Simulation summary

Al2B2PN3 (space group P3m1, #156) / PET-OMat-S (machine-learned potential) / elastic constant C44: 67.31 GPa / highest zone-centre vibration of the computed cell: 1072 cm⁻¹
Al2Nb3Ti3C4 (space group P-3m1, #164) / SevenNet-l3i5 (machine-learned potential) / elastic constant C44: 78.63 GPa / Poisson's ratio (Hill average): 0.288
AuLi2P (space group P63/mmc, #194) / PET-OMat-S (machine-learned potential) / elastic constant C44: 21.08 GPa
Sn2CSi9 (space group P3, #143) / MACE-MPA-0 (machine-learned potential) / elastic constant C44: 25.73 GPa / highest zone-centre vibration of the computed cell: 514.3 cm⁻¹ / energy of mixing from SnSi3 and CSi3 in the P3 structure: 31.25 meV/atom / Poisson's ratio (Hill average): 0.285 / longitudinal speed of sound in a polycrystal: 5.469 km/s / transverse speed of sound in a polycrystal: 2.997 km/s
ScTiC2 (space group R-3m) / PET-OMat-S (machine-learned potential) / elastic constant C44: 124.0 GPa
Ge3Sn3N8 (space group P-6, #174) / MACE-MPA-0 (machine-learned potential) / elastic constant C44: 38.71 GPa / highest zone-centre vibration of the computed cell: 729.2 cm⁻¹
Cd5SSe2Te2 (space group R3m, #160) / Stillinger-Weber (force field) / elastic constant C44: 24.55 GPa / Poisson's ratio (Hill average): 0.274 / longitudinal speed of sound in a polycrystal: 3.830 km/s / transverse speed of sound in a polycrystal: 2.136 km/s / elastic Debye temperature: 229.2 K
TiNb2MoN4 (space group P-6m2) / PET-MAD-S 1.6 (machine-learned potential) / elastic constant C44: 211.6 GPa / Poisson's ratio (Hill average): 0.196 / longitudinal speed of sound in a polycrystal: 8.281 km/s / transverse speed of sound in a polycrystal: 5.092 km/s / elastic Debye temperature: 767.5 K
BaAgNiP2 (space group I-4m2) / MACE-MPA-0 (machine-learned potential) (remark: doubtful: it relaxed to a cell whose proportions differ from the given one's by over 8%) / elastic constant C44: 23.57 GPa
TaHf2C3 (space group I4/mmm, #139) / MACE-MPA-0 (machine-learned potential) / elastic constant C44: 212.5 GPa
Al2NP (space group R-3m, #166) / MACE-MPA-0 (machine-learned potential) / elastic constant C44: 72.90 GPa
Cs2PbCdBr6 (space group P4/mmm) / PET-OMat-S (machine-learned potential) / elastic constant C44: 5.37 GPa / highest zone-centre vibration of the computed cell: 156.7 cm⁻¹